Cu1 Pt1 (#198) | WC | volume: 14 Å³/atom
C16H12N2O8PtS4 (P-1), at 6 GPa | HSE06+D3(BJ) (remark: doubtful: the cell isn't fully relaxed) | calculated smallest direct gap: 2.067 eV | hole mass (harmonic mean over directions): 5.852 m_e
Ag1 Au1 In4 (#40) | PBEsol | formation energy: -0.1 eV/atom
cobalt diselenide (CoSe2) (#12), at 6 gigapascals | r2SCAN+rVV10 | density of states within about 0.2 eV of the Fermi level: 0.265 states/eV per atom
Ga5 N1 P4 (#44) | PET-OMat-S (machine-learned potential) | formation energy: -0.3 eV/atom
As2 B1 In2 Sb1 (#44) | PBEsol | volume: 25 Å³/atom
IrZn7 (Fm-3m) | HSE06 | volume: 14 Å³/atom
C6H6BrN (#11), at 6 gigapascals | r2SCAN+D3(BJ) | lowest optical phonon at the zone centre (negative if imaginary): 47.84 cm⁻¹
Ag1 Au5 Hg1 Pd2 (#2), P-1 ordered phase, 100% dissimilar pairs | PBEsol | volume: 17 Å³/atom
titanium monosilicide (TiSi) (#123), cell parameters taken from TiAl | HSE06 (remark: doubtful) | density of states within about 0.2 eV of the Fermi level: 0.369 states/eV per atom
C4 Te6 (#14) | HSE06+D3(BJ) | onset of strong absorption (10 per μm): 1.335 eV | reflectance at 589 nm: 39.64 % | refractive index at 589 nm: 3.502 | extinction coefficient at 589 nm: 1.714 | refractive index at 193 nm: 1.909 | extinction coefficient at 193 nm: 1.690
Ti2PtTe6 (C2/m), at 6 GPa | optB86b-vdW | density of states within about 0.2 eV of the Fermi level: 0.606 states/eV per atom
Ba1 Cl5 I1 Li1 Y1 (#1), cell parameters taken from LiBaBiICl5 | LDA | electron effective mass: 1.91 m_e
YbNi2As2 (I4/mmm), -1% biaxial strain in the (100) plane | PBEsol (remark: doubtful: the average over energy may be far from the value at the Fermi level itself, and can even change the other way) | density of states within about 0.2 eV of the Fermi level: 0.940 states/eV per atom
ZnWN2 (P63/mmc) | r2SCAN+SOC | electron effective mass: 0.47 m_e
Cr6NiPt (Pm-3) | PET-OMat-S (machine-learned potential) | shear modulus (Hill average): 70.34 GPa | Young's modulus (Hill average): 188.8 GPa | elastic constant C11: 340.3 GPa | elastic constant C12: 129.4 GPa | elastic constant C44: 53.35 GPa | Poisson's ratio (Hill average): 0.342